Calculated properties

When Sr5O13P3 in #176 is calculated with r²SCAN, the compression modulus is 82 GPa.

We ran r2SCAN+U on Mo7CoK16O32 in #6 and found that its ρ_calc is 3.02 g cm⁻³ and its energy relative to the most stable decomposition products is 37 meV atom⁻¹.

We ran r²SCAN on SnCrVSb in #156 and found that its maximum local magnetic moment is 3.34 Bohr magnetons, its magnetisation μ_0M is 0.00 T, its absolute value of the spin polarization at E_F is 0.00 % and its energy gain of the FM state over the most stable alternative spin configuration is -59 meV per magnetic atom.

We ran r²SCAN on NaTaB2O6 in #148 and found that its volume per atom is 10.9 Å^3/atom.